Calculated properties

Cu3Pt (11-20) (space group R-3m), 5.3 Å slab by DFT-r2SCAN → work function 4.64 eV
AlBaGaTe4, slab model of the (100) surface, thickness: approx. 8 Å, indexing: ordered cell, substitution: S for outermost Te by HSEsol → calculated smallest direct gap 2.976 eV